DFT results

Compound & Case & Functional & Remark & Result \\
\hline
Zr_Pt defect 4.6 Å below the Pt(111) surface & - & rev-vdW-DF2 & - & Zr height above the topmost atoms of the clean surface -4.52 angstrom; Zr displacement from the ideal lattice site 0.05 angstrom; distance between Zr and the closest Pt atom 2.77 angstrom; Bader effective charge of Zr 1.79 e; maximum displacement of the host atoms 0.08 angstrom \\
Si-terminated MnP-type RhSi(011) with one Si atom replaced by Zr at a depth of 1.4 Å & lattice parameters b < a < c & rev-vdW-DF2 & a whole plane shifted sideways, so it may depend on the slab's size & Zr height above the topmost atoms of the clean surface -1.52 angstrom; Zr displacement from the ideal lattice site 0.63 angstrom; distance between Zr and the closest Rh atom 2.54 angstrom; distance between Zr and the closest Si atom 2.81 angstrom; Bader effective charge of Zr 1.54 e; maximum displacement of the host atoms 0.65 angstrom \\